Calculated properties

CCSD(T)//ωB97X-D3(BJ) gives the gas-phase dissociative ionization e⁻ + TeCl(SMe) → Te(SMe) + Cl⁺ + 2 e⁻ (remark: not checked against measurements) a thermochemical threshold E<sub>th</sub>(0 K) of 15.48 eV. ωB97M-V//ωB97X-D3(BJ) predicts that the gas-phase dissociative ionization e⁻ + WCl5(SMe) → WCl5 + SMe⁺ + 2 e⁻ (remark: not checked against measurements) has a thermochemical threshold E<sub>th</sub>(0 K) of 10.33 eV. PBE0-D3(BJ)//ωB97X-D3(BJ) predicts that the dissociative attachment process e + MoOBr → O + MoBr⁻ in the gas phase (remark: not checked against measurements) has a thermochemical threshold E<sub>th</sub>(0 K) of 4.64 eV. CCSD(T)//ωB97X-D3(BJ) predicts that the gas-phase DI channel e⁻ + SiHBrI → 2e⁻ + SiBrI⁺ + H (remark: not checked against measurements) has a thermochemical threshold E<sub>th</sub>(0 K) of 11.00 eV.